DFT results

non-crystalline In-Ga oxide of metal composition In:Ga = 1:5, Ga atom (bonded to 5 O; 3.78 Å from the defect) at an O vacancy holding one H (charge +1; as H on metal; the missing O was bonded to 1 In and 2 Ga; nearest metals Ga at 1.7 Å, In at 2.1 Å, Ga at 2.3 Å, Ga at 3.2 Å and Ga at 3.4 Å); DFT (r2SCAN) (remark: not checked against measurements; a learned potential made the glass; without the cell's charged background, about 0.2 eV higher per unit of positive charge; with the core hole its sign may differ); Ga 1s binding energy shift in the initial-state approximation, relative to the Ga mean in the pristine film: -0.15 eV; defect-induced initial-state shift in the Ga 1s binding energy of the same atom: 0.09 eV
Cd on W's site in free-standing monolayer 2H-WS2; rev-vdW-DF2; preferred charge state when the Fermi level lies at the middle of the band gap: 0.00 e
hydroxylated α-cristobalite SiO2(101) (single silanols, 4.9 OH/nm²), C atom (in C3H9O4Si; bonded to 2 H, O and C) of the adsorbed product of the step O-SiHMe(OEt)* + O3 → O-SiMe(OEt)(OOOH)* (earlier: SiHMe(OEt)2 binds at O-H and loses OEt as EtOH), coverage 0.61 × 10¹⁴ cm⁻²; r²SCAN+rVV10 (remark: the product may have lower forms); internuclear distance of the carbon-hydrogen bond: 1.09 angstrom; internuclear distance of the carbon-oxygen bond: 1.45 angstrom; bond length d(C-C): 1.51 angstrom; perpendicular height above the outermost heavy atom of the adsorbate-free substrate: 2.4 angstrom
β-Si3N4(0001) with 6.0 NH2 and 6.0 NH per nm², band of the wag of NH2 bonded to Hf and Si (mixed with the twist of NH2 bonded to Hf and Si; the higher in wavenumber of 2 such; one mode per cell) at the reacting site before the step N-HfCl(NH2)2* + NH3 → N-Hf(NH2)3* + HCl (earlier: HfCl4 binds at N-H and loses Cl as HCl, then NH3 replaces the grafted group's Cl with NH2, releasing HCl (twice)), 1.5 nm² cell; DFT-PBEsol (remark: such values missed their lab check in r2SCAN+rVV10); ω_harm: 933 1/cm